DFT results

| Crystal | System | Method | Remark | Energy relative to bulk rutile (P42/mnm) [meV per cation] | Bulk transformation energy from rutile (P42/mnm) to the polymorph from which the slab was cut [meV per cation] |
|---|---|---|---|---|---|
| (100)-cut slab of alpha-PbO<sub>2</sub>-type TiO<sub>2</sub> (Pbcn) with 10 cationic layers and vacuum on both sides | bare slab, Miller indices for a 4.5 × 5.5 × 4.9 Å cell | one-shot HSE06 on r2SCAN+rVV10 orbitals and geometries | not checked against measurements; these methods wrongly put other TiO2 phases below rutile | 205.8 | -8.7 |